Compound; Space group; System; experimental value; Method; Remark; Calculated energy gap [eV]
GeGaBiSe; P3m1; -; -; LDA; doubtful: the gap is so narrow that the bands may be crossed or inverted; 0.05
tetragonal CaLaRh4Ge4; #123; -; -; HSEsol; -; 0.00
Al2B3P4As; R3m; -3% biaxial strain in the (0001) plane; -; r2SCAN0; -; 1.28
orthorhombic Cs4Au2AsP; #38; uniaxial strain ∥ [100]: -1.6%; -; M06; -; 2.06
tetragonal K2TeCl4Br2; #139; -; -; optB88-vdW; -; 1.95
tetragonal Ag2NiGeSe4; #82; magnetic ordering: ferromagnetic; -; HSE06; doubtful; 0.93
ThSi2-type YSi2; I41/amd; -0.5% biaxial strain in the (110) plane; unstrained YSi2 (phase not stated): band gap = 0 eV (metallic, no gap); HSE06; -; 0.00
CdSe; Fm-3m; +3.6% shear strain between [110] and [001]; unstrained CdSe (P63mc): band gap = 1.8 eV (295 K); HSE06; doubtful; 0.31